DFT results

Compound	Space group	Case	Theory	Remark	Result
TiV₆Mo₅	-	(010) film, ~13 Å thick ({110} of the parent cubic lattice), outermost V replaced by Ta	PBEsol	-	density of electronic states g(E) within roughly 0.2 eV on either side of the Fermi level 1.028 states/eV per atom
Ag₅Cu	P3̄m1, trigonal	(112̄0) surface plane, 8.5 Å slab	HSE12s	doubtful	density of electronic states g(E) within roughly 0.2 eV on either side of the Fermi level 0.176 states/eV per atom
La₃Zn₂Al	-	(110) film, ~13 Å thick, outermost Al replaced by In	r²SCAN	-	density of electronic states g(E) within roughly 0.2 eV on either side of the Fermi level 0.782 states/eV per atom
Sr₂PdGa₃	P6̄m2, hexagonal	(112̄0) surface plane, 4.3 Å slab	r²SCAN	doubtful	density of electronic states g(E) within roughly 0.2 eV on either side of the Fermi level 0.603 states/eV per atom
SrAgAl2Si	Imm2	(010) surface, 8.8 Å film	v2-sregTM	-	density of electronic states g(E) within roughly 0.2 eV on either side of the Fermi level 0.328 states/eV per atom
ThN (thorium mononitride)	-	(001) film, ~13 Å thick, outermost Th replaced by Sc	HSE06	-	density of electronic states g(E) within roughly 0.2 eV on either side of the Fermi level 0.152 states/eV per atom
CaAuAl	P4/nmm, tetragonal	-	HSEsol	-	density of electronic states g(E) within roughly 0.2 eV on either side of the Fermi level 0.418 states/eV per atom
Ti₅Ni₇	P3̄m1, trigonal	(101̄0) surface plane, 4.1 Å slab	HSE06	-	density of electronic states g(E) within roughly 0.2 eV on either side of the Fermi level 0.655 states/eV per atom
LaYAgCu	-	(110) film, about 8 Å thick, with Cd for the outermost Ag	LDA	doubtful	density of electronic states g(E) within roughly 0.2 eV on either side of the Fermi level 1.058 states/eV per atom
Au₂AgSn₄	R3̄m, rhombohedral	(101̄1) surface plane, 7.8 Å slab	PBEsol	doubtful: this method may have relaxed the cell to another structure than the given one	density of electronic states g(E) within roughly 0.2 eV on either side of the Fermi level 0.442 states/eV per atom
Cu₂AlTeSe₂	Cmc2₁, orthorhombic	(100) surface plane, 5.9 Å slab	PBEsol	-	density of electronic states g(E) within roughly 0.2 eV on either side of the Fermi level 0.823 states/eV per atom
Zr₂Zn₃	Fdd2, orthorhombic	(100) surface plane, 9.3 Å slab	r²SCAN+SOC	-	density of electronic states g(E) within roughly 0.2 eV on either side of the Fermi level 1.155 states/eV per atom
Sc2InN	Cmcm	(001) surface, 11.2 Å film	r²SCAN+D3(BJ)-ATM	-	density of electronic states g(E) within roughly 0.2 eV on either side of the Fermi level 0.548 states/eV per atom
ScZrZn₂	P4/mmm, tetragonal	(110) surface plane, 11.5 Å slab	BLYP	-	density of electronic states g(E) within roughly 0.2 eV on either side of the Fermi level 0.963 states/eV per atom
MgAgBi	-	(110) film, ~12 Å thick, outermost Ag replaced by Hg	LDA	-	density of electronic states g(E) within roughly 0.2 eV on either side of the Fermi level 0.440 states/eV per atom
Fe₂Co₂PtNi	P3̄m1, trigonal	(112̄0) surface plane, 8.1 Å slab	HISS	doubtful: the cells may be in different spin or electronic states, so their differences needn't come from the stated change	density of electronic states g(E) within roughly 0.2 eV on either side of the Fermi level 0.166 states/eV per atom; spin polarization near the Fermi level 44.23 %